DFT results

compound, symmetry, case, functional, remark, result
half-Heusler HoNiBi, -, -, LDA+U, -, total magnetic moment per atom 1.2 Bohr magnetons per atom
WCo7, Fm-3m, on the lattice of WCu7, DFT-PBEsol, -, total magnetic moment per atom 1.1 Bohr magnetons per atom
Mg2Ni3Si, R-3m, -, MS-PBEl, -, E_form -0.4 eV atom⁻¹
Ta2Nb2Ru5Co, Cm, Cm order with 80% unlike pairs, DFT-HSE06, -, electronic density of states near the Fermi level (within about 0.4 eV) 0.313 states/eV per atom
MnAu5, Pmmn, ferromagnetic (010) planes stacked antiferromagnetically, DFT-r2SCAN, -, total magnetic moment per atom 0.0 Bohr magnetons per atom
Nb4GaC3, P63/mmc, ε_biax = -0.8% in the (0001) plane, DFT-r2SCAN, -, calculated energy band gap 0.0 eV
Mo2NiCo, P4/mmm, -, vdW-DF-cx, doubtful, cell volume per atom 13 Å³/atom
Zn2PN3, Cmc21, uniaxial strain ∥ [100]: -2.4%, DFT-HSE06, -, cell volume per atom 10 Å³/atom
Cd2MgS2Se, Imm2, -, DFT-PBEsol, -, calculated min. direct gap 1.477 eV
Pt2SSe3, -, "sheet, on the lattice of Ge2SSe3", DFT-r2SCAN, -, ⟨d_NN⟩ 2.435 Å; thickness between the outermost atoms 2.825 Å; average of the 6 shortest interatomic distances from the Pt site 2.463 Å
Re5FeCo4, P4/mmm, -, SevenNet-l3i5 (machine-learned potential), without LO-TO splitting, highest Γ-point phonon frequency 311 cm⁻¹
CrCo3S4, P-43m, +2% biaxial strain in the (001) plane, DFT-r2SCAN, -, cell volume per atom 17 Å³/atom